Computed values

Nb_W in a-Ta₄₀W₃₅Si₂₅ (unweighted average over sites) was studied in RPBE on r2SCAN geometries (remark: not checked against measurements; a learned potential made the glass; only 2 sites gave a value; sites were chosen for an easy hop of the host's atom), where its vacancy binding energy, Eb, with a neighbouring W vacancy (positive if attractive) equals 0.00 eV, its activation barrier for a jump into an adjacent vacant W site equals 1.11 eV and its activation energy of the vacancy hop relative to that of W itself (difference in barriers minus vacancy binding) equals -0.32 eV.